Calculated properties

| crystal | space group | case | theory | remark | result |
|---|---|---|---|---|---|
| bixbyite In₂O₃ | Ia-3, no. 206 | Cu replacing In, charge -1, spin 1/2, on the In site with 6 O at a mean 2.19 Å, about C2 symmetry, nucleus: Cu with 4 O at 1.99 to 2.17 Å, part of the defect and with the most spin | PBEsol on HSE06 geometries | not checked against measurements | quadrupole coupling eQVzz/h of ⁶³Cu 60.1 MHz |
| beta-Ga2O3 | C2/m | Cu on Ga's site, charge 0, spin 1, on the Ga site with 6 O at a mean 2.00 Å, about Cs symmetry, nucleus: Cu with 6 O at 1.94 to 2.05 Å, part of the defect and with the most spin | HSE06 | not checked against measurements | quadrupole coupling eQVzz/h of ⁶³Cu 4.97 MHz; field-gradient asymmetry η 0.76 |
| low quartz (SiO₂) | - | Cu-C pair (Cuᵢ–C_O), charge +1, spin 1, about C1 symmetry, nucleus: Cu with 1 C at 1.90 Å and 3 O at 2.05 to 2.11 Å, part of the defect, 1.9 Å from the atom with the most spin | PBEsol on HSE06 geometries | not checked against measurements; the ground state is unsure | quadrupole coupling eQVzz/h of ⁶³Cu -34.7 MHz |
| 4H-SiC | - | Cu replacing Si, 4H polytype, charge 0, spin 3/2, on the hexagonal site of Si, about C3v symmetry, nucleus: Cu with 4 C at 2.01 to 2.02 Å, part of the defect and with the most spin | PBEsol on HSE06 geometries | not checked against measurements | quadrupole coupling eQVzz/h of ⁶³Cu -1.50 MHz |
| baddeleyite-type HfO₂ | - | Cu interstitial, charge +2, spin 1/2, about Ci symmetry, nucleus: Cu with 4 O at 1.90 to 1.91 Å and 2 Hf at 2.55 Å, part of the defect and with the most spin | HSE06 | not checked against measurements | quadrupole coupling eQVzz/h of ⁶³Cu 17.7 MHz; field-gradient asymmetry η 0.10 |
| sinoite (Si₂N₂O) | - | Cu replacing Si, charge 0, spin 3/2, about C1 symmetry, nucleus: Cu with 1 O at 1.81 Å and 3 N at 1.87 to 1.89 Å, part of the defect and with the most spin | PBEsol on HSE06 geometries | not checked against measurements | quadrupole coupling eQVzz/h of ⁶³Cu 21.6 MHz |
| anatase (TiO₂) | - | Cu replacing Ti, charge -1, spin 1, about D2d symmetry, nucleus: Cu with 6 O at 1.96 to 1.99 Å, part of the defect and with the most spin | DD-PBE0 on HSE06 geometries | not checked against measurements | quadrupole coupling eQVzz/h of ⁶³Cu 10.8 MHz |
| diamond cubic Si | Fd-3m | Cu on Si's site, charge -2, spin 1/2, about Cs symmetry, nucleus: Cu with 4 Si at 2.27 to 2.31 Å, part of the defect, 2.31 Å from the atom with the most spin | PBEsol on HSE06 geometries | not checked against measurements | quadrupole coupling eQVzz/h of ⁶³Cu -39.5 MHz |
| alpha-Al₂O₃ | - | Cu interstitial, charge 0, spin 1/2, about C1 symmetry, nucleus: Cu with 6 O at 2.01 to 2.35 Å and 2 Al at 2.12 to 2.28 Å, part of the defect, 2.12 Å from the atom with the most spin | DD-PBE0 on HSE06 geometries | not checked against measurements; this charge is never the stable one | quadrupole coupling eQVzz/h of ⁶³Cu -14.6 MHz |
| GaN | - | Cu replacing Ga, charge 0, spin 1, about Cs symmetry, nucleus: Cu with 4 N at 1.96 to 1.99 Å, part of the defect and with the most spin | PBEsol on HSE06 geometries | not checked against measurements | quadrupole coupling eQVzz/h of ⁶³Cu -58.3 MHz |